First-principles data

| Formula | System | Method | Result |
|---|---|---|---|
| the transition state of the gas-phase ligand exchange MoCl5 + Zn(C2H5)2 → Mo(C2H5)Cl4 + Zn(C2H5)Cl | doublet path | ωB97X-D3(BJ) | r_Mo–Cl (breaking bond) 2.29 Å; Mo–Cl Mayer BO (bond being broken) 1.04; r_Zn–C (breaking bond) 1.98 Å; Zn–C Mayer BO (bond being broken) 0.89; incipient Mo–C bond distance 3.12 Å; BO_Mayer(Mo–C) of the forming bond 0.13 |
| intermediate minimum on the potential energy surface for the gas-phase ligand exchange MoOCl4 + AlI3 → MoOCl3I + AlClI2 | singlet, with both the reactant and the product bonds | ωB97X-D3(BJ) | d(Mo–Cl) for the bond broken by the reaction 2.53 Å; MBO of the Mo–Cl bond that breaks in the reaction 0.63; d(Al–I) for the bond broken by the reaction 2.54 Å; MBO of the Al–I bond that breaks in the reaction 0.82; Mo–I separation for the bond created by the reaction 3.03 Å; Mayer bond order for the molybdenum–iodine bond established in the course of the reaction 0.54 |
| transition state for the insertion reaction MoOCl3 + SiH2 → MoO(SiH2Cl)Cl2 in the gas phase | doublet path, step 2 of 2 | ωB97X-D3(BJ) | d(Mo–Cl) for the bond broken by the reaction 2.82 Å; MBO of the Mo–Cl bond that breaks in the reaction 0.31; Mo–Si separation for the bond created by the reaction 2.46 Å; Mayer bond order for the molybdenum–silicon bond established in the course of the reaction 0.95; Si–Cl separation for the bond created by the reaction 2.11 Å; Mayer bond order for the silicon–chlorine bond established in the course of the reaction 0.96 |
| TS of the protolysis MoO2Cl2(g) + HCOOH(g) → MoO2(HCOO)Cl(g) + HCl(g) | reaction path with spin multiplicity 1 | ωB97X-D3(BJ) | r_Mo–Cl (breaking bond) 2.81 Å; Mo–Cl Mayer BO (bond being broken) 0.40; r_H–O (breaking bond) 1.50 Å; H–O Mayer BO (bond being broken) 0.18; incipient Mo–O bond distance 1.97 Å; BO_Mayer(Mo–O) of the forming bond 0.57 |